According to DD-PBE0 on HSE06 geometries, a palladium-for-hafnium substitution (Pd_Hf) in monoclinic hafnia (charge +2, spin 1, about C1 symmetry, nucleus: O with 1 Pd at 2.00 Å and 2 Hf at 2.29 to 2.39 Å, with the most spin) has a ¹⁷O isotropic hyperfine coupling constant of -29.4 MHz, an anisotropic part b of the ¹⁷O hyperfine interaction (A∥ = a_iso + 2b) of -60.3 MHz, a ¹⁷O quadrupole coupling constant of -11.3 MHz and a N↑ − N↓ in the atom's Voronoi cell of 0.848 electrons.

According to r2SCAN+rVV10 on rescaled r2SCAN geometries, S_i migration in zirconium disilicide [Cmcm, orthorhombic] (at the energy minimum S displaces one Si atom and sits on its lattice site) (remark: not checked against measurements) has an activation energy for migration in the (010) plane neglecting zero-point energy of 1.17 eV and a ZPE-corrected (010) in-plane migration barrier (ZPE from r2SCAN) of 1.16 eV.

At the r2SCAN on HSE06 geometries level, a fluorine–zirconium defect pair (F_O–Zr_La) in A-lanthana (charge +1, spin 1/2, on the O site with 6 La at a mean 2.73 Å, about C1 symmetry, nucleus: Zr with 5 O at 2.06 to 2.16 Å, part of the defect and with the most spin) (remark: hardly checked against measurements for such a metal; the orbital term is left out, and may be large; the isotropic part lacks core polarization; in a test radical the isotropic part was over 25% off the all-electron value) shows a ⁹¹Zr anisotropic hyperfine coupling constant b (A∥ = a + 2b) of -6.09 MHz.

According to HSE06 on r2SCAN geometries, an In atom (bonded to 5 O; 3.00 Å from the defect) at interstitial H (charge +1; as a hydroxyl; nearest metals In at 2.7 Å, In at 2.8 Å, In at 3.0 Å, Ga at 3.2 Å and Ga at 3.3 Å) in amorphous InGaZnO4 of low density (5.53 g/cm³) (remark: such values missed their lab check, which had only other elements; a learned potential made the glass; includes a lasting rearrangement of the glass) has a ¹¹⁵In NMR quadrupolar coupling parameter C_Q of 286 MHz.

At the binary-encounter-Bethe (BEB) theory on G0W0 levels//ωB97X-D3(BJ) level, gaseous MgH(NHMe) (name: hydrido(methylamido)magnesium) (remark: this method missed its lab check) shows a peak electron-impact TICS of 9.54 Å².

At the hybrid DFT (HSE06) level, a manganese-for-aluminum substitution (Mn_Al) in alpha-aluminium fluoride [R-3c, rhombohedral] (remark: this charge state isn't settled) shows a nearest-neighbour distance dNN of Mn (neighbour: F), charge +1 of 1.79 Å, a Mn off-site displacement, q = +1 of 0.00 Å, a nearest-neighbour distance dNN of Mn (neighbour: F), charge 0 of 1.84 Å, a Mn off-site displacement, q = 0 of 0.00 Å, a nearest-neighbour distance dNN of Mn (neighbour: F), charge -1 of 2.03 Å and a Mn off-site displacement, q = -1 of 0.00 Å.

At the ωB97M-V/SMD//B3LYP-D4 level, the second transition state in the aqueous oxidation of the Si-H bond of SiH(NH2)2-H (a cluster model of hydrogen-rich nitride or polysilazane) by HO2⁻ (3 further explicit waters, etchant at 1 mol/L, multistep oxidation; at this point: H transfer) shows a Si–H(leaving group) Wiberg bond index of 0.84, an IAO charge on the central Si atom of 1.26 e and a leaving H atom charge (IAO) of -0.25 e.

According to r2SCAN+rVV10//rev-vdW-DF2, the reaction Rh(Me-amd)(CO)2* → Rh(CO)2* + Me-amd* on Rh(111) precovered with 5.1 C2H5 per nm² (1.57 nm² cell, Me-amd: N,N'-dimethylacetamidinate) (remark: the same calculation in rev-vdW-DF2 missed its lab check on clean surfaces' barriers; any barrier to entering the layer is left out; no saddle, and the path may rise further; the slab's lower magnetic state isn't used) has an E_max of the proposed path vs. gas-phase reactant of -0.90 eV.

According to PBEsol on r2SCAN+rVV10 geometries, bulk rock salt (Fm-3m) ZnO (remark: not checked against measurements) has an energy difference ΔE relative to the bulk P63mc wurtzite polymorph of 226.5 meV per cation.

According to r2SCAN on r2SCAN+rVV10 geometries, one Ar atom in amorphous Hf2Si2O5N2 network (energetically preferred site in one glass model, centered 3.1 Å from the nearest atom of the unperturbed network, closest approach Ar–O at 3.12 Å) (remark: not checked against measurements; a learned potential made the glass) has an E_sol (vs. free gas, < 0 if bound) of -0.07 eV.

At the PBEsol ΔSCF on HSE06 geometries level, an O atom (bonded to 1 H at 0.96 Å, 1 Si at 1.69 Å and 1 Hf at 2.40 Å; bonded to the added H; 1.0 Å into the amorphous SiO2 from the interface) at an O vacancy with added 2 H (charge +4; 0.5 Å into the amorphous SiO2 from the interface) in a stack of monoclinic HfO2(001) slab supported on non-crystalline SiO2 (remark: atoms' shifts narrowly missed their lab check; one small model of the interface; atoms move off their sites; the passivant doesn't stay bonded at the defect; includes this model's interface dipole) shows an EB(O 1s) − mean EB(O 1s, interior of defect-free monoclinic HfO2) of 4.26 eV, an initial-state component of the O 1s CLS vs. the mean line in the interior of pristine m-HfO2 of 2.69 eV and a final-state (screening) contribution to the O 1s binding-energy shift with respect to the mean peak position inside the monoclinic HfO2 without the defect of 1.57 eV.

At the r2SCAN+rVV10 on rescaled rev-vdW-DF2 geometries level, near-surface F diffusion into the Si-terminated (112) slab of tetragonal WSi2 (F coverage 4.8 nm⁻² (4 per cell), least strongly bound atom, lowest-energy subsurface site at depth ≤ 2.15 Å → lowest-energy site at depth 2.15–4.3 Å, others stay on the surface) (remark: not checked against measurements; a host atom moved far off its site) shows a ZPE-uncorrected overall barrier of 3.11 eV.

At the rev-vdW-DF2//r2SCAN+rVV10 level, initially bare In0.5Ga0.5As(110), after adsorbing 11.0 Cl per nm² (1.46 nm² cell) (remark: a rebuilt layer, which a real surface needn't reach; r2SCAN+rVV10 missed its lab check on level shifts; the alloy is an ordered stand-in) shows a modification-induced vacuum level shift, measured against the potential deep inside the slab of 1.79 eV.

According to r2SCAN-D4/SMD//B3LYP-D4, Si–O bond cleavage in SiF3-OSiH3 (a cluster model of SiO2) by OH⁻ in aqueous solution (1 M etchant, no further explicit water, associative path) (remark: this method missed its lab check; the change with temperature is unreliable; with so few waters the barrier may be far off) has a log10(k_Eyring/s⁻¹) per bond at 80 °C with 1 mol/L etchant of 0.3.

According to DFT (r2SCAN), As at the Σ17 (530)[001] symmetric tilt grain boundary in bcc Mo (one solute atom per 0.87 nm²) (remark: not checked against measurements) has an E(solute at its most stable site on either fracture surface) − E(solute on a substitutional site in bulk Mo) of -3.47 eV.

According to ωB97M-V//ωB97X-D3(BJ), gaseous BMe2(thf) (name: dimethyl(tetrahydrofuran)boron) (remark: not checked against measurements) has an adiabatic IE of 3.70 eV.